Simulation summary

With DFT (PBEsol), we obtain for HfZrCTe (space group P-6m2) a calculated band-gap energy of 0.00 eV.
With HSE06+D3(BJ), we obtain for Hf2SnS4Se2 (space group Cm) a calculated band-gap energy of 0.87 eV.
With hybrid DFT (HSE06), we obtain for LaHfC (space group Pmmn) a calculated band-gap energy of 0.00 eV.
Calculations on W2C3 (space group P63/mmc) with HSE06+D3(BJ) yield a calculated band-gap energy of 0.00 eV.
Experimentally, unstrained Cu2ZnSiS4 (orthorhombic, wurtzite-derived, Pmn21) has a band gap of 3.04 eV. With DFT (PBEsol), we obtain for Cu2ZnSiS4 (space group Pc) (+1.2% biaxial strain in the (100) plane) a calculated band-gap energy of 1.60 eV.
In experiments on unstrained GaSb (F-43m), the band gap is 0.67 eV (direct). Calculations on zinc-blende GaSb (space group F-43m) (-2% biaxial strain in the (001) plane) with hybrid DFT (HSE06) yield a calculated band-gap energy of 0.91 eV.
With WC, we obtain for La2SSe2 (space group Immm) a calculated band-gap energy of 1.55 eV.
Experimentally, unstrained BeO (P63mc) has a band gap of 10.6 eV. With DFT (PBEsol), we obtain for wurtzite beryllium oxide (space group P6₃mc) (+3.6% uniaxial deformation along [11̄00], cell otherwise fixed) a calculated band-gap energy of 7.09 eV.
Calculations on AgLi₂LaP₂ (space group P3̄m1) with evGW@r²SCAN yield a calculated band-gap energy of 0.75 eV.
Calculations on manganese sulfide (MnS) (space group Cmc2₁) (with the lattice vectors of MnSe) with hybrid DFT (HSE06) yield a calculated band-gap energy of 3.33 eV.
Calculations on Sc₄SiGeS₂ (space group I4̄m2) with HSEsol yield a calculated band-gap energy of 0.00 eV.
Calculations on LiRhSe₂ (space group P3̄m1) with hybrid DFT (HSE06) yield a calculated band-gap energy of 1.34 eV.
Experimentally, unstrained Ta3Au (A15, Pm-3n) has a band gap of 0 eV (a metal, no gap). With HSE12, we obtain for A15 Ta₃Au (+1% (001) biaxial strain) a calculated band-gap energy of 0.00 eV.
Calculations on ZrGaSe (space group P4/nmm) with SCAN yield a calculated band-gap energy of 0.00 eV.
Calculations on Rb₂SF₄Cl₂ (space group I4/mmm) (with the lattice vectors of Cs₂SF₄Cl₂) with evGW0@r²SCAN yield a calculated band-gap energy of 5.20 eV.
With hybrid DFT (HSE06), we obtain for Zn₂Hg₂Se₃Te (space group P3m1) (with the lattice vectors of Cd₂Hg₂Se₃Te) a calculated band-gap energy of 0.35 eV.
When unstrained AgGaS2 (I-42d) is measured, the band gap is 2.7 eV. Calculations on tetragonal silver gallium sulfide (-1.2% strain applied along the [110] axis) with hybrid DFT (HSE06) yield a calculated band-gap energy of 2.23 eV.
With HSE12s, we obtain for AlCd (space group P3̄m1) (2/2 SL) a calculated band-gap energy of 0.00 eV.
With DD-r²SCANH, we obtain for MgZnTe2 (space group R3m) a calculated band-gap energy of 2.63 eV.
With DFT (PBEsol), we obtain for Al₃AsSb₂ (space group P3m1) a calculated band-gap energy of 0.42 eV.
With r²SCAN+D3(BJ)-ATM, we obtain for Sr₄InGa₅Si₂ (space group Imm2) (with the lattice vectors of Ba₄InGa₅Si₂) a calculated band-gap energy of 0.00 eV.
Calculations on copper(I) tetracyanoborate (CuBC₄N₄) (space group P4̄3m) (-2.4% (001) biaxial strain, out-of-plane dimension fixed) with DFT (r2SCAN) yield a calculated band-gap energy of 3.55 eV.
Calculations on CdLu₂SiO₆ (space group R3̄) with hybrid DFT (HSE06) yield a calculated band-gap energy of 4.82 eV.
Experiment gives BN (h-BN, P63/mmc) at ambient pressure a band gap of 6.1 eV. Calculations on boron nitride (BN) (space group Fmm2) (under an applied pressure of 1 GPa) with r²SCAN+rVV10 yield a calculated band-gap energy of 3.73 eV.